Q: What does DFT-LDA give for a thin film exposing the (10-11) face of ZrGe2O6 (roughly 12 angstroms thick, using the ordered phase's crystallographic axes)?
A: The ionization energy is 7.4 eV.